{"formula": "amorphous indium-gallium oxide (2:1 In:Ga)", "case": "In atom (bonded to 5 O at 2.04 to 2.22 Å), pristine structure from quench run 1", "xc": "r2SCAN with semicore states", "remark": "such values missed their lab check, which had only other elements; a learned potential made the glass", "¹¹⁵In C_Q [MHz]": -131}
{"formula": "perovskite-type SrTiO3 in which hafnium replaces 1 of the titanium atoms in 4 formula units", "case": "(110) film biaxially strained by 0%, space group P1, axes apc ≤ bpc, single-domain state at 0 K, mechanically clamped", "xc": "r2SCAN+rVV10 with PBEsol's Born charges and ε∞", "remark": "this method missed its lab check; for one orientation of the dopants; seems to include a switch that may be irreversible; the cell is polar, so this may be a frozen ferroelectric's response; r2SCAN+rVV10 missed a lab check of how strain shifts anatase's soft mode; omits the quantum motion that keeps real SrTiO3 non-polar", "induced out-of-plane polarisation at a field of 1 MV/cm, in the softer sense [μC/cm²]": 30.22, "out-of-plane energy storage density at 1 MV/cm (softer polarity) [J/cm³]": 5.92}
{"formula": "amorphous Al2O3 surface bearing 7.2 OH groups per nm²", "case": "reaction O-H* + SiH3Cl → O-SiH2Cl* + H2, 1.11 nm² supercell", "xc": "HSE06-D3(BJ)//r2SCAN+rVV10", "remark": "r2SCAN+rVV10 missed its lab check on barriers; a higher saddle may lie on the way; includes a surface proton's move; one patch of a glass that a learned potential made; other bonds change too; the slab has a lower form", "activation barrier from the adsorbed state [eV]": 1.24}
{"formula": "pristine (100) surface of TiN", "case": "reaction [C6H6N]* + Ru(dmbd)(CO)3 → [C6H6N]Ru(dmbd)(CO)2* + CO (Ru(dmbd)(CO)3 = tricarbonyl(2,3-dimethylbutadiene)ruthenium) at a full inhibitor layer of aniline (bound by aniline → C6H6N* + ½ H2; 4.5 per nm²), 1.78 nm² supercell", "xc": "r2SCAN+rVV10", "remark": "not checked against measurements; from a constrained structure, not a true saddle; its electronic state is in doubt", "activation barrier from the adsorbed state [eV]": 4.79}
{"formula": "gas-phase dissociative ionization e⁻ + Zr(OMe)4(CO) → Zr(OMe)4 + CO⁺ + 2 e⁻", "xc": "PBE0-D3(BJ)//ωB97X-D3(BJ)", "remark": "not checked against measurements", "thermochemical threshold at 0 K [eV]": 14.08}
{"formula": "Pt on S's site in free-standing monolayer 2H-MoS2", "xc": "HSE06", "remark": "such sites, shapes and spins missed their lab check", "overall spin moment when the charge is +1 [μ_B]": 1, "shortest Pt–Mo interatomic distance at charge +1 [Å]": 2.58, "Pt Bader charge, charge state +1 [e]": -0.36, "overall spin moment when the charge is 0 [μ_B]": 0.0, "shortest Pt–Mo interatomic distance at charge 0 [Å]": 2.62, "Pt Bader charge, charge state 0 [e]": -0.39}
{"formula": "C2H5(a) → CH3CH(a) + H(a) on the (110) face of CsCl-prototype RuSi terminated by both Ru and Si", "xc": "r2SCAN+rVV10//rev-vdW-DF2", "remark": "the same calculation in rev-vdW-DF2 missed its lab check", "activation barrier relative to the adsorbed reactant [eV]": 0.62}
{"formula": "gas-phase dissociative ionization e⁻ + PMe2 → PMe + CH3⁺ + 2 e⁻", "xc": "PBE0-D3(BJ)//ωB97X-D3(BJ)", "remark": "not checked against measurements", "thermochemical threshold at 0 K [eV]": 12.87}